Simulation summary

Crystal  Symmetry  Theory  Formation energy from the elements [eV per atom]
C14H10Cl2N2O  P-1  r2SCAN+rVV10  -0.09
Rb₂KCrI₆  R3̄  r2SCAN+U+rVV10  -1.21
Na2Cd2TeO6  C2/m  r2SCAN meta-GGA  -1.47
Rb₂Pt(CN)₄  Imma  r2SCAN meta-GGA  -0.27